A (11-20) film of IrCu3Al6 (t ≈ 8 Å, outermost Al atoms replaced with Ti) was studied in GGA-PBEsol, where its net magnetic moment μ equals 0.04 μB/atom.
Within HSE12s, Mg substituting for Zr in 1T-ZrTe2 [P-3m1] (1 in 9) (remark: doubtful) is found to have a density of states within about 0.4 eV of the Fermi energy of 0.225 states/eV per atom.
Zr substituting for Hf in Hf2FeIr2CuGa2 [P-4m2] (25% Zr) was studied in r²SCAN (remark: doubtful: the cells may differ in a second way, such as a distortion that only some of them made, so their differences needn't come from the stated change), where its total spin magnetic moment of the cell equals 1.56 μB and its largest on-site spin moment equals 1.376 μB.
The (11-20) face of Nb4InB2P [P-6m2] (6.5-Å-thick slab) was studied in SG4, where its density of states within about 0.2 eV of the Fermi energy equals 0.514 states/eV per atom.
Within mBEEF, the Te_{Sb} defect in Ca3InNSb2 [Immm] (1 of 10 replaced) (remark: doubtful: it includes the strain energy of another functional's geometry) is found to have a substitution energy E_sub of -1.51 eV.
Within GGA-PBEsol, a (001) film of ScNbGe (about 7 Å thick (on the ordered crystal's own axes)) is found to have an E_vac − EF of 2.59 eV.
Within r2SCAN+D3(BJ)-ATM, the (110) surface of Sr2OTe [Cmcm] (4.1 Å film) is found to have a specific surface energy of 0.64 J m⁻².
Within HSE, the (101) face of Ta4VGe3 [I4/mcm] (11.1-Å-thick slab) is found to have an E_vac − EF of 4.22 eV.